Compound; Symmetry; Functional; Energy relative to the composition-weighted average of Nb4As3P and Ta4As3P in their C2 forms [meV per atom]
TaNb3As3P; P1; DFT (PBE); -0.481